Simulation summary

[hybrid DFT (HSE06)] monoclinic SnFBr in C2/m, at 6 GPa: calculated E_gap = 2.71 eV